formula; case; theory; remark; C_Q(⁶⁷Zn) [MHz]
low-density a-InGaZnO₄ (ρ = 5.53 g/cm³); "Zn atom (bonded to 4 O; 3.68 Å from the defect) at interstitial H (charge +1; as a hydroxyl; nearest metals In at 2.5 Å, Zn at 2.6 Å, Zn at 2.8 Å, Ga at 2.9 Å and Zn at 3.2 Å)"; HSE06 on r2SCAN geometries; "such values missed their lab check; a learned potential made the glass"; -27.7